Calculated properties

Crystal & Space group & Case & Theory & Remark & Result \\
\hline
BaAu$_2$O$_2$ & No. 141 & neutral O vacancy, 30-atom supercell & HSEsol & - & calculated widest band gap in the vicinity of the Fermi level 2.394 eV; calculated gap between the highest occupied and lowest unoccupied levels 2.394 eV \\
CsCuCdSeS & C2/m & - & LDA & - & formation energy per atom -0.7 eV/atom \\
Cu$_2$C$_3$S$_3$ & No. 2 & B incorporated on the C sublattice (site 3 of 3), substitution level 1/12 & GGA-PBEsol & - & substitution energy E$_{sub}$ -0.1 eV \\
Zn$_3$Al$_2$Sn$_3$N$_8$ & No. 6 & - & OFR2 & - & D(E) averaged from about 0.4 eV below to about 0.4 eV above E$_F$ 0.109 states/eV per atom \\
CaMgNi$_2$In$_4$ & No. 38 & - & PBEsol+DMFT & - & largest lasting magnetic moment of any d shell in the paramagnetic regime 0.037 Bohr magnetons; largest instantaneous d-electron local moment 0.925 Bohr magnetons \\
Ge$_7$SiC$_4$ & No. 156 & neutral Ge vacancy (site 2 of 7), 36-atom supercell & r²SCAN & - & D(E) averaged from about 0.4 eV below to about 0.4 eV above E$_F$ 0.147 states/eV per atom \\
InGa4As3Sb2 & R3m & - & HSE & - & D(E) averaged from about 0.4 eV below to about 0.4 eV above E$_F$ 0.023 states/eV per atom \\
In$_6$AlSb$_7$ & No. 44 & neutral Sb vacancy (site 1 of 4), 28-atom supercell, referenced to the pure elements & r2SCAN+SOC & doubtful: it includes the strain energy of another functional's geometry & defect formation enthalpy ΔH$_f$ 2.6 eV \\
Fe$_3$B$_2$ & No. 127 & Mn incorporated on the Fe sublattice (4-fold site), substitution level 1/24 & r²SCAN & - & lattice parameter along the a axis 5.531 Å; length of lattice vector c 2.898 Å; mean dopant-site bond length (CN = 4) 2.220 Å; atomic volume change ΔΩ/Ω$_0$ 0.290 % \\
Cu$_2$MoSe$_4$ & No. 121 & 2D sheet, 3 monolayers & optB86b-vdW & - & electron affinity 4.4 eV \\
Sr3Au2Sn & P4/mmm & (101) surface, 3.6 Å film & r²SCAN & doubtful & D(E) averaged from about 0.2 eV below to about 0.2 eV above E$_F$ 0.685 states/eV per atom \\
NaMgIrH$_6$ & No. 216 & - & B3PW91 & - & calculated widest band gap in the vicinity of the Fermi level 5.060 eV; calculated gap between the highest occupied and lowest unoccupied levels 5.060 eV \\